Computed values

crystal & case & method & remark & result \\
\hline
gaseous TiCp2Cl⁻ & triplet, anion of: chlorobis(cyclopentadienyl)titanium & ωB97X-D3(BJ) & - & Hirshfeld charge of the titanium atom 0.17 e; net Hirshfeld charge per cyclopentadienyl (Cp) ligand -0.37 e; Hirshfeld charge of the chlorine atom -0.43 e; spin population (Hirshfeld) of the titanium atom 1.59; Hirshfeld spin population on each cyclopentadienyl ligand 0.18; spin population (Hirshfeld) of the chlorine atom 0.05 \\
H-terminated Si(110) (apart from the reaction site) & band of the antisymmetric deformation of SiH3 bonded to Ge (4 modes per cell) at the reacting site after the step Si2H6(g) → SiH3* + SiH3* (at two bonded surface atoms (bare Ge and bare Ge)), lateral cell size 1.3 nm² & r²SCAN+rVV10 & not checked against measurements; this method's intensities are noisy on Si and Ge, and weak ones by twofold or more; the product may have lower forms & IR intensity per cell from the dynamic dipole normal to the surface 4.0 km/mol \\